r2SCAN+rVV10 predicts that BiZnAu (Cmcm, #63) has a volume of 22.1 Å³ per atom.
r2SCAN predicts that PtRh₃Ca₂Si₄ (P4̄m2, #115) has a plasma frequency of 4.12 eV, a rms Fermi velocity of 4.27 ×10⁵ m/s, a resistivity times mean free path of 13.8 ×10⁻¹⁶ Ω m², a lowest plasma frequency of 2.91 eV, a highest plasma frequency of 4.61 eV and a resistivity times mean free path along best axis of 11.4 ×10⁻¹⁶ Ω m².
r2SCAN predicts that TaThLa₂O₆Cl₃ (Pm, #6) has a formation energy of -3.49 eV per atom.
HSE06 gives Pb₂Mg₃Ba (C2/m, #12) a computed band gap of 0.00 eV.
r2SCAN predicts that Rh₂Mg₂La (I4/mmm, #139) has an absorption of a small sphere in water (400 to 700 nm) of 14 μm²/μm³ and an absorption of a small sphere in water (700 to 1350 nm) of 5.0 μm²/μm³.
r2SCAN+U gives CuCaGe₂O₆ (P2₁/c, #14) an electrons per atom (filled shells, Cu 3d) of 9.2, a band centre from the valence band top (filled shells, Cu 3d) of -3.04 eV, an electrons per atom (filled shells, Ge 4s) of 0.6, a band centre from the valence band top (filled shells, Ge 4s) of -7.58 eV, an electrons per atom (filled shells, Ge 4p) of 1.0 and a band centre from the valence band top (filled shells, Ge 4p) of -4.54 eV.
r2SCAN+rVV10 shifted to the HSE06 gap gives C₁₄H₁₄O₃ (P1̄, #2) a computed onset above band gap of 0.04 eV, an onset of direct absorption at 10 per μm of 2.97 eV, a direct absorption at 589 nm of 0.00 per μm and an efficiency of an ideal solar cell 0.5 μm thick by direct absorption of 5.3 %.
r2SCAN predicts that Ti2Nb2Ir (I4/mmm) has a resistivity times mean free path along worst axis of 29.0 ×10⁻¹⁶ Ω m².
r2SCAN predicts that AuPdTa₆ (Pm3̄, #200) has a states at the Fermi level per eV per atom of its element (Ta 5d) of 1.61, a states at the Fermi level per eV per atom of its element (Pd 4d) of 0.55 and a states at the Fermi level per eV per atom of its element (Au 5d) of 0.30.
r2SCAN+rVV10 gives SnIn₂ZnCl₆ (P1, #1) an electrons per atom (filled shells, Zn 3d) of 10, a band centre from the valence band top (filled shells, Zn 3d) of -6.42 eV, an electrons per atom (filled shells, In 5s) of 1.8, a band centre from the valence band top (filled shells, In 5s) of -2.24 eV, an electrons per atom (filled shells, In 5p) of 0.9 and an electrons per atom (filled shells, Sn 5s) of 1.8.
r2SCAN gives Ga₃Ag₃Mg₂ (Pmmm, #47) an interband ε2 (0.5 eV) of 131, an interband ε2 (0.75 eV) of 69, an interband ε2 (1 eV) of 42, an interband ε2 (1.25 eV) of 24, an interband ε2 (1.5 eV) of 18 and an interband ε2 (2 eV) of 17.
r2SCAN predicts that AuNb₃Ta₃ (P1̄, #2) has a mean Bader charge (Ta) of 0.26 e, a mean Bader charge (Nb) of 0.23 e and a mean Bader charge (Au) of -1.48 e.
r2SCAN gives AuIn8Bi2 (C2/m) an electrons per atom (filled shells, Bi 6s) of 1.8, a band centre from the Fermi level (filled shells, Bi 6s) of -10.72 eV, an electrons per atom (filled shells, Bi 6p) of 3.1 and a band centre from the Fermi level (filled shells, Bi 6p) of -2.64 eV.
r2SCAN predicts that Rh₂HgSe₄ (Fd3̄m, #227) has a mean Bader charge (Hg) of 0.39 e, a mean Bader charge (Rh) of 0.38 e and a mean Bader charge (Se) of -0.28 e.
r2SCAN predicts that kotulskite (palladium monotelluride) (P6₃/mmc, #194) has an elastic constant (C11) of 137 GPa, an elastic constant (C12) of 106 GPa, an elastic constant (C13) of 78.0 GPa, an elastic constant (C33) of 148 GPa and an elastic constant (C44) of 16.0 GPa.
r2SCAN predicts that Co₂La₃Ge₄ (C2/m, #12) has an electrons per atom (filled shells, Ge 4s) of 1.4, a band centre from the Fermi level (filled shells, Ge 4s) of -8.57 eV, an electrons per atom (filled shells, Ge 4p) of 2.9 and a band centre from the Fermi level (filled shells, Ge 4p) of -2.60 eV.